DFT results

We ran optB88-vdW//r2SCAN+rVV10 on the reaction SiMe2Cl2 → SiC2H6Cl* + Cl* (SiMe2Cl2 = dichlorodimethylsilane) on amorphous Si3N4 with 4.3 NH2 and 4.3 NH per nm² (1.16 nm² cell) (remark: not checked against measurements; its edge-sharing tetrahedra may be unusually reactive; one patch of a glass that a learned potential made; the slab has a lower form) and found that its E(adsorbed products) − E(separated reactants) is -0.95 eV.